Cu₂FePd (No. 99) (+2% strain along the [100] axis, no transverse cell relaxation) was studied in DFT-LDA, where its density of states within about 0.2 eV of the Fermi level equals 0.669 states/eV per atom, its mean Fermi velocity equals 3.871 10⁵ m/s, its spin polarisation near the Fermi level equals -47.43 % and its largest spin moment on one atom equals 2.697 μB.
GeOTi₂ (No. 160) was studied in WC, where its density of states within about 0.2 eV of the Fermi level equals 0.626 states/eV per atom and its mean Fermi velocity equals 2.662 10⁵ m/s.
Within GGA-PBEsol, CaLa₂RuY (No. 123) is found to have a density of states within about 0.2 eV of the Fermi level of 1.083 states/eV per atom, a shear modulus (Hill average) of 19.59 GPa, a Young's modulus (Hill average) of 51.32 GPa, an elastic constant C11 of 77.87 GPa, an elastic constant C12 of 27.17 GPa and an elastic constant C13 of 29.14 GPa.
Within LDA (VWN), L12 Rh₃Zr (No. 221) (+3.6% equibiaxial strain in (111), other strain components zero) is found to have a density of states within about 0.2 eV of the Fermi level of 1.028 states/eV per atom and a mean Fermi velocity of 3.866 10⁵ m/s.